1. orthorhombic Zn4Hf3Sc in Pmmm: r2SCAN meta-GGA DOS at E_F with SOC 0.60 per eV per atom, cohesive energy with SOC 3.76 eV atom⁻¹
2. orthorhombic K4Sb3 in Cmcm: r2SCAN+rVV10 DOS at E_F with SOC 0.26 per eV per atom
3. tetragonal MnHfGe in P4/nmm: r2SCAN meta-GGA DOS at E_F with SOC 0.56 per eV per atom
4. hexagonal Bi2RuZr3Sc3 in P-62m: r2SCAN meta-GGA DOS at E_F with SOC 0.85 per eV per atom
5. orthorhombic Al2IrTi8 in Immm: r2SCAN meta-GGA DOS at E_F with SOC 0.78 per eV per atom, cohesive energy with SOC 4.97 eV atom⁻¹
6. BaCa2IrO5 in Immm: r2SCAN meta-GGA DOS at E_F with SOC 0.26 per eV per atom
7. hexagonal InAuTi in P63/mmc: r2SCAN meta-GGA DOS at E_F with SOC 0.43 per eV per atom
8. tetragonal Bi2InPd7Te2 in I4/mmm: r2SCAN meta-GGA DOS at E_F with SOC 0.33 per eV per atom
9. monoclinic Cu2Pd8Sb in C2/m: r2SCAN meta-GGA DOS at E_F with SOC 0.49 per eV per atom
10. hexagonal Al2AuRhTi2 in P-6m2: r2SCAN meta-GGA DOS at E_F with SOC 0.48 per eV per atom
11. monoclinic Ir2RuTe6 in C2/m: r2SCAN meta-GGA DOS at E_F with SOC 0.13 per eV per atom
12. orthorhombic Ga3Pt5Sr in Cmcm: r2SCAN meta-GGA DOS at E_F with SOC 0.34 per eV per atom
13. monoclinic Sn2Zn2Ag7 in Cm: r2SCAN meta-GGA DOS at E_F with SOC 0.23 per eV per atom
14. IrTe5 in C2/m: r2SCAN+rVV10 DOS at E_F with SOC 0.48 per eV per atom
15. orthorhombic SnZnAg14 in Amm2: r2SCAN meta-GGA DOS at E_F with SOC 0.29 per eV per atom
16. rhombohedral IrV8Ta3 in R3m: r2SCAN meta-GGA DOS at E_F with SOC 0.73 per eV per atom, cohesive energy with SOC 5.70 eV atom⁻¹
17. monoclinic Zn4Au2Mg3 in C2/m: r2SCAN meta-GGA DOS at E_F with SOC 0.32 per eV per atom
18. Ag12TeO7 in R-3: r2SCAN meta-GGA DOS at E_F with SOC 0.23 per eV per atom
19. orthorhombic MoW2Ta in Immm: r2SCAN meta-GGA DOS at E_F with SOC 0.38 per eV per atom
20. tetragonal PaMnSi2O8 in I-4m2: r2SCAN+U DOS at E_F with SOC 0.12 per eV per atom
21. monoclinic BiHgSr2P in P21/m: r2SCAN+rVV10 DOS at E_F with SOC 0.002 per eV per atom
22. monoclinic ReCsH2Br8 in C2/m: r2SCAN+rVV10 DOS at E_F with SOC 0.21 per eV per atom
23. hexagonal AuCa6Sb2 in P-62m: r2SCAN+rVV10 DOS at E_F with SOC 0.15 per eV per atom
24. tetragonal AgPt2Ba5 in I4/mcm: r2SCAN meta-GGA DOS at E_F with SOC 0.67 per eV per atom